Computed values

Task: estimate the PBEsol result for the band of the Ge-O stretch of OH bonded to Ge (one mode per cell) at the reacting site after the step H2O(g) → OH* + H* (at the two atoms of one dimer (bare Ge and bare Ge)) on Si(001)-2×1 with adsorbed H on all spectator sites (2.4 nm² supercell) (remark: the product may have lower forms).
Answer: harmonic vibrational wavenumber ν̃ 627 cm⁻¹

Task: estimate the r²SCAN+rVV10 result for the band of the Si-O stretch of OH bonded to Si (mixed with the motion of the slab's own bonds; 2 modes per cell) at the reacting site after the step O-H* + Si(nPr)(OMe)3 → O-Si(nPr)(OMe)2* + MeOH on amorphous SiO2 with 4.1 OH per nm² (1.5 nm² cell) (remark: such values missed their lab check in r2SCAN+rVV10; one small patch, and a learned potential made the glass; the product may have lower forms; less sure, as it couples to atoms that were held).
Answer: intensity-weighted average harmonic wavenumber 963 cm⁻¹ and ω_harm (D in place of H) 968 cm⁻¹